Simulation summary

According to GW (G0W0 from PBEsol), Mo2SeTe3 (P3m1) (+1.2% biaxial strain in the (0001) plane) has a calculated E_g^dir of 1.021 eV.